DFT results

| compound | system | functional | remark | relative Gibbs energy of the pre-reactive complex (25 °C, separated reactants as zero) [kJ mol⁻¹] | Gibbs free energy of the first transition state (Ge-O bond formation and 2 H transfers) relative to the separated reactants at 25 °C [kJ mol⁻¹] | Gibbs free energy of the first intermediate (adduct) relative to the separated reactants at 25 °C [kJ mol⁻¹] | Gibbs energy of the second transition state relative to the separated reactants (Ge-F forms, Ge-O breaks and H transfer, 25 °C) [kJ/mol] | G(INT2, adduct) − G(separated reactants) at 25 °C [kJ mol⁻¹] | G_rel of TS3 (Ge–F formation + H transfer, 25 °C, zero at isolated reactants) [kJ mol⁻¹] |
|---|---|---|---|---|---|---|---|---|---|
| the aqueous cleavage of the Ge-Si bond of Ge(SiH3)F2-SiH3 (a cluster model of SiGe) by HF2⁻ | 3 further explicit waters, etchant at 1 mol/L, associative path | ωB97M-V/SMD//B3LYP-D4 | this method missed its lab check | 10.0 | 62.0 | 39.9 | 60.9 | 8.9 | 81.0 |